ωB97X-D3(BJ) gives the transition state for the gas-phase ligand-exchange reaction BBr2CH2CH3 + Zn(C2H5)2 → BBr(CH2CH3)2 + Zn(C2H5)Br (reaction path with spin multiplicity 1) a length of the B-Br bond being cleaved of 1.95 Å, a MBO of the breaking B–Br bond of 1.17, a length of the Zn-C bond being cleaved of 2.01 Å, a MBO of the breaking Zn–C bond of 0.86, a B-C distance (forming bond) of 2.59 Å and a BO_Mayer(B–C) of the forming bond of 0.15.
r²SCAN gives Bi at the Σ9 (111)/(-1-15)[1-10] ATGB of fcc Cu (solute at the Cu site with the most free volume, 1 atom per 1.00 nm²) (remark: this method missed its lab check) a segregation energy relative to a substitutional site in bulk Cu (negative = favorable segregation) of -1.01 eV.
RPBE ΔSCF on r2SCAN+rVV10 geometries gives a surface Si atom (bonded to 2 Si and 4 Ti, and to W of the adsorbate; 0.1 Å below the adsorbate-free surface's top heavy atom) beside reacted WCl5 (split into Cl4W (on Si and Ti) and Cl (on Ti)) on bare C54-TiSi2(001) (coverage 0.64 per nm²) (remark: its lab check passed, but had no case like this; the thin slab distorts; the surface is metastable, as it has a lower form; other products may be lower) an EB(Si 2p3/2) (EF = 0, calibrated to one experimental line) of 99.34 eV and an EB(Si 2p3/2) − EB(substrate Si 2p3/2) of 0.27 eV.
HSE gives a zinc atom occupying a silicon lattice site in 3C-SiC (M_tot = 3 μ_B at q = +1, M_tot = 2 μ_B at q = 0) a ΔQ (+1/0) of 0.98 amu^½ Å and a maximum displacement of any atom between the q = +1 and q = 0 geometries of 0.09 Å.
RPBE ΔSCF on r2SCAN+rVV10 geometries predicts that a C atom (bonded to N and 3 C) of intact adsorbed tBuNH2 on bare (111)-oriented rhodium surface (adsorbate coverage of 1.01 per nm²) (remark: its lab check passed, but had no case like this; the hole is probably overscreened in this small cell) has an EB(C 1s) (EF = 0, calibrated to one experimental line) of 286.29 eV.
r²SCAN predicts that α-Ga2O3 (R-3c) with Sn/(Sn+Ga) = 6.25% (2.6×10²¹ cm⁻³) (periodic dopants in the neutral charge state, lattice vectors of the r2SCAN-relaxed undoped host, spin-orbit effects omitted) (remark: not checked against measurements) has an EF − E_CBM of the pure host at equal electron concentration with a homogeneous compensating background charge of 1.813 eV.
r²SCAN predicts that an O atom (bonded to 1 Ga and 3 Zn at 1.87 to 2.13 Å) (the lower in coupling of 2 such) in gallium zinc oxide (amorphous, 1 Ga per 2 Zn) (quenched structure 7, no defects) (remark: such values missed their lab check; a learned potential made the glass) has a ¹⁷O quadrupolar coupling constant C_Q of -3.15 MHz and a quadrupole asymmetry parameter η of 0.73.
HSE predicts that Se on Zn's site in zinc-blende ZnSe in F-43m (net spin 0 μB at charge 0 and 1 μB at charge -1) has a (1-/0) defect level above the top of the valence band of 1.89 eV and a (1-/0) defect level below the bottom of the conduction band of 0.53 eV.
DD-RSH-CAM predicts that a phosphorus interstitial in beta-YF3 (remark: a lower state may be missing; the host's gap may be too wide; this method missed its lab check) has a (3-/1-) defect level above the top of the valence band of 9.85 eV and a (3-/1-) defect level below the bottom of the conduction band of 3.66 eV.
r2SCAN on r2SCAN+rVV10 geometries predicts that an N atom (in C6H19AlN3; bonded to 2 C and Al, and to Hf of the surface) of reacted Al(NMe2)3 (turned into C6H19AlN3 (with H from the slab, on Hf and O)) on amorphous HfO2 with 6.7 OH groups/nm² (adsorbate coverage of 0.84 per nm²) (remark: one small patch, and a learned potential made the glass; other products may be lower) has an initial-state Bader charge of N (no core hole) of -1.43 e, a Bader charge on core-ionised N, counting the hole's positive charge of -1.27 e and a gain in QTAIM electron population of the adsorbate due to the core hole (exaggerates the charge transfer) of 0.15.
BEEF-vdW on rev-vdW-DF2 geometries predicts that an ordered monolayer of the alkyne C6H10 (R-C≡CH → RCC* + ½ H2, R = butyl) on clean RuAl(110) (3.99 × 10¹⁴ molecules/cm², 1 per cell) (remark: this kind of calculation missed its lab check; r2SCAN+rVV10's magnetism here may be an artefact; such changes were mostly too negative) has a work function difference (coated minus uncoated) of -0.67 eV.
r²SCAN gives an ordered alloy with Ga substituting for 1 of 16 Ru atoms in Ru in P63/mmc (charge-neutral Ru15Ga cell with P-6m2 symmetry, under [0001] uniaxial tensile stress, remaining stresses zero) (remark: run without spin, though a magnetic state lies lower at the highest stress) a lateral strain ε_lat normal to the plane containing the load axis and [2-1-10] at 1% longitudinal tensile strain of -0.3 %, a lateral strain ε_lat normal to the plane containing the load axis and [2-1-10] at 2.5% longitudinal tensile strain of -0.6 %, a lateral strain ε_lat normal to the plane containing the load axis and [2-1-10] at 5% longitudinal tensile strain of -1.1 %, a lateral strain ε_lat normal to the plane containing the load axis and [2-1-10] at 7.5% longitudinal tensile strain of -1.6 %, a lateral strain ε_lat normal to the plane containing the load axis and [2-1-10] at 10% longitudinal tensile strain of -2.0 % and a lateral strain ε_lat normal to the plane containing the load axis and [2-1-10] at 12.5% longitudinal tensile strain of -2.5 %.
optB88-vdW//rev-vdW-DF2 predicts that the transfer of one hydrogen atom from SiH3Cl* to the surface, leaving SiH2Cl*, on Co/Si-terminated CoSi(100) with Si preadsorbed at an areal density of 13.7 nm⁻² (cell cross-section 1.17 nm^2) (remark: not checked against measurements) has a surface reaction energy ΔE, each adsorbate in its own cell of -0.99 eV.
LAK ΔSCF on r2SCAN geometries predicts that a Ga atom (with a share of the trapped electrons; neighbours O at 1.84, 1.85 and 1.90 Å; nearest metal Ga at 2.66 Å; 1.54 Å from the defect) at an O vacancy (charge 0; the missing O was bonded to 2 Ga and 1 Zn; nearest metals Ga at 1.5 Å, Ga at 1.6 Å, Zn at 1.9 Å, Ga at 3.5 Å and Zn at 3.5 Å) in amorphous phase of In-Ga-Zn-O with 1:3:2 cation stoichiometry (remark: not checked against measurements; a learned potential made the glass) has a core-electron binding energy shift ΔCEBE of Ga 2p from the Ga mean in the defect-free film of -0.10 eV.
HSE gives V_O+N near the a-Al2O3/ZnO(11-20) interface (distance from interface 1 into the amorphous Al2O3: 0.5 Å) (remark: one site in one model; a lower structure may be missing; not checked against measurements) a binding energy relative to an isolated N atom with the Fermi level at the conduction band minimum of ZnO (positive = bound) of 4.33 eV.
r2SCAN+rVV10 predicts that the reaction Ge-O + HCl → Ge-Cl + H-O of one molecule with one Ge-O bond in amorphous GeO2 (at one 1.75 Å bond picked as typical, with the attacked Ge bonded to 4 O, and the leaving O to 2 Ge at an angle of 126° to the bond, at the transition state) (remark: a learned potential made the glass; the highest of 2 saddles) has a partial-Hessian imaginary frequency (remaining host atoms fixed) of 202 cm^-1, a Ge(attacked)–O(leaving) distance of 1.89 Å, a d(Ge–Cl) between the attacked atom and the Cl from the molecule of 2.56 Å, an internuclear distance r from the transferred H to the Cl of the attacking molecule of 1.68 Å and a distance d(O–H) between the leaving and transferred atoms of 1.11 Å.
harmonic transition-state theory on optB88-vdW//rev-vdW-DF2 gives the reaction HfNI2* → HfI2* + N* on Hf/N-terminated HfN(100) (remark: the same calculation in rev-vdW-DF2 missed its lab check on barriers) a log10(kf/s⁻¹) at 200 °C of -20.0, a log10(kf/s⁻¹) at 300 °C of -14.3, a log10(kf/s⁻¹) at 400 °C of -10.3 and a log10(k_rev/s⁻¹) at 300 °C, per site at unit coverages of 7.3.
harmonic transition-state theory on RPBE//rev-vdW-DF2 predicts that the reaction cyclo[C(CH2)CHCHCHCH]* + O* → cyclo[C(CH)CHCHCHCH]* + OH* on Ir(100) has a lg(kf/s⁻¹) at 200 °C, site-normalised, unit coverages of -0.1, a lg(kf/s⁻¹) at 300 °C, site-normalised, unit coverages of 2.1, a lg(kf/s⁻¹) at 400 °C, site-normalised, unit coverages of 3.7 and a log10(k_rev/s⁻¹) at 300 °C, per site at unit coverages of 3.5.
HSE06-D3//r2SCAN+rVV10 gives TaF5 adsorbed on bare monoclinic ZrO2(-111) (coverage 0.75 per nm², intact) (remark: not checked against measurements; counts from the monomer, though the vapour can be largely dimers) an adsorption energy (negative if bound) of -3.52 eV.
PBEsol ΔSCF on r2SCAN+rVV10 geometries predicts that a surface O atom (bonded to 2 Ta, and to Al of the adsorbate; 1.9 Å below the adsorbate-free surface's top heavy atom) beside the adsorbed product of the step O-H* + AlCl3 → O-AlCl2* + HCl on amorphous Ta2O5 with 4.7 OH groups/nm² (adsorbate coverage of 0.79 per nm²) (remark: its lab check passed, but had no case like this; one small patch, and a learned potential made the glass; the surface is metastable, as it has a lower form; the product may have lower forms) has an O 1s core-level binding energy (CLBE, from the surface's pre-adsorption vacuum level, aligned to one measured peak) of 535.31 eV and an EB(O 1s) − EB(substrate O 1s) of -0.03 eV.
r2SCAN+rVV10 gives ZrCl4 adsorbed on bare Ag(111) (coverage 0.87 per nm², intact) an E_def(surface) of 0.05 eV, a deformation energy of the adsorbate of 1.77 eV, an adsorbate-slab interaction energy, excluding deformation energies of -2.66 eV, a nonlocal correlation contribution to the adsorption energy (dispersion) of -0.63 eV, a zero-point energy change upon adsorption (ΔZPE) of 0.00 eV and a harmonic wavenumber of the highest-frequency adsorbate mode of 386 cm^-1.
RPBE + transition-state theory with a kT/h prefactor predicts that three-coordinated Si defect (2 × Si, 1 × O neighbors) near the interface of Si(001) with SiO2 (1.2 Å into the Si from interface 1, total charge 0, reaction: Si-H + HCl → Si-Cl + H2) (remark: one path at one site in one model; the reactants have a lower arrangement; not checked against measurements) has a decadic logarithm of the forward rate constant in 1/s, corrected for zero-point energy, at 125 °C of 4.9 and a decadic logarithm of the forward rate constant in 1/s, corrected for zero-point energy, at 400 °C of 8.4.
r²SCAN predicts that a lanthanum atom occupying an iridium lattice site in cubic AlIr in Pm-3m (remark: not checked against measurements; the ideal crystal is unstable in this method; may not be converged with the cell's size) has a dissolution energy of La with elemental bulk La and Ir as reference states of 6.66 eV.
r²SCAN predicts that a Zn atom (bonded to 4 O; 3.80 Å from the defect) at an O vacancy with one H 3.8 Å away (charge -1; as H on metal; the missing O was bonded to 1 In, 1 Ga and 2 Zn; the metals nearest to the vacant site are Zn at 1.6 Å, In at 1.6 Å, Zn at 2.1 Å, Zn at 2.4 Å and Ga at 2.9 Å) in amorphous In-Ga-Zn oxide (In:Ga:Zn = 1:1:4) (remark: such values missed their lab check; a learned potential made the glass; it may ionize in a larger cell; metals trap two of the electrons, and in HSE06 such forms are almost never as stable as charge +1) has a ⁶⁷Zn NQCC (C_Q) of 19.1 MHz and a quadrupole asymmetry parameter η of 0.88.
LAK with a full core hole on r2SCAN geometries gives an O atom (neighbours Ga at 1.92 Å (which has 4 O), Zn at 1.96 Å (4 O), Zn at 2.07 Å (4 O), Zn at 2.08 Å (4 O); 2.9 Å from the defect) at an O vacancy (charge +2; the missing O was bonded to 2 In and 2 Zn; nearest metals In at 2.4 Å, Zn at 2.4 Å, In at 2.4 Å, Zn at 2.5 Å and Zn at 3.2 Å) in a-InGaZnO4 obtained at a quenching rate of 270 K ps⁻¹ (spectral broadening 1 eV, measured ZnO peak used as the energy calibration standard) (remark: not checked against measurements; a learned potential made the glass) a σ_abs at the only O K-edge peak of 1.30 Mb.
rev-vdW-DF2 predicts that P_S in free-standing monolayer 2H-MoS2 under 2% biaxial compressive strain (remark: such values missed their lab check) has a (1-/0) defect level above the top of the valence band of 0.49 eV, a (1-/0) defect level below the bottom of the conduction band of 1.32 eV and a (0/-1) transition level referenced to vacuum of -5.57 eV.
LC-ωPBE-D3(BJ)/SMD//B3LYP-D4 gives the aqueous cleavage of the Si-O bond of Si(OH)3-OH by HF with H3O⁺ (3 further explicit waters, etchant at 1 mol/L, its parts already together, associative path) (remark: this method missed its lab check) a Gibbs free energy change from the separated reactants to the product complex at 25 °C of -3.2 kJ mol⁻¹.
rev-vdW-DF2 gives Al(CH3CH(CH2)CH3)(hfac) adsorbed on Al/Cu-terminated η2-CuAl(001) (axes b < c < a) (hfac: hexafluoroacetylacetonate) (remark: this method missed its lab check) a reaction energy of formation from solid aluminum and the gases CH4, H2O, HF and H2 of 7.53 eV.
r2SCAN + one-dimensional multiphonon theory with HSE06 coupling predicts that a chromium atom occupying a hafnium lattice site in ZrHfO4 in Pc (M_tot = 2 μ_B at q = 0, M_tot = 3 μ_B at q = -1) (remark: such values missed their lab check badly, and real capture can be far faster) has an electron capture cross-section σn at 300 K via direct multiphonon emission, defect charge q = 0 before capture of 4e-22 cm².
optB86b-vdW gives a bilayer of H-WSeTe (Se-W-Te from the bottom) on H-WSeTe (Te-W-Se from the bottom) midway between AbA BcB and AbA CaC stacking (stacking listed bottom to top, anions in uppercase) (remark: not checked against measurements; sensitive to the choice of valence shells) an energy measured from that of the AbA BcB registry of 18.94 meV per unit cell and a vertical distance between the nearest atomic planes of adjacent layers of 3.239 Å.
HSE gives interstitial O near the interface of Al2O3 on Ga-terminated GaAs(001) (2.4 Å into the GaAs from interface 2, the lower cation-terminated (001) face of GaAs against Al2O3, bonded to 1 As + 1 Ga at charge 0, bonded to 4 Ga at charge -2) (remark: one site in one model; a metastable level; its depth differs with its charge; this method missed its lab check; includes rebonding) a vertical trap level above EV of GaAs, charge state -1 → -2 of 0.37 eV, a Franck-Condon relaxation energy in charge state -2 after the vertical transition from -1 of 0.22 eV and a ΔQ (-1/-2) of 4.5 amu^½ Å.
HSE predicts that an O-vacancy–H complex near the SiO2/Si0.75Ge0.25(001) interface (Si0.75Ge0.25 strained to Si) (Si0.75Ge0.25 side of interface 1, d = 0.3 Å) (remark: one site in one model; shallow levels aren't counted) has an equilibrium trap charge state with the Fermi level at Ev of Si0.75Ge0.25 of 1 e and a stable charge q at the Si0.75Ge0.25 conduction-band edge Fermi level position of -1 e.